DFT (PBEsol) predicts that rhombohedral Ba₂Pd₆GaAs (space group R3̄m) has a density of states within about 0.4 eV of the Fermi level of 0.355 states/eV per atom.

DFT (PBEsol) gives orthorhombic Pd₆Cu₅Ge (space group Immm) a density of states within about 0.4 eV of the Fermi level of 0.292 states/eV per atom.

DFT (PBEsol) gives a neutral Al-on-Ge antisite in Y3CuAl3Ge2 (space group P31m) (27-atom cell) a density of states within about 0.4 eV of the Fermi level of 0.429 states/eV per atom.

DFT (r2SCAN) gives rhombohedral ScFe₂SnO₆ (space group R3) (remark: doubtful: the run may have ended in a false, metastable or unconverged electronic or spin state) a density of states within about 0.4 eV of the Fermi level of 0.433 states/eV per atom, a spin polarisation near the Fermi level of -33.63 % and a largest spin moment on one atom of 3.793 μB.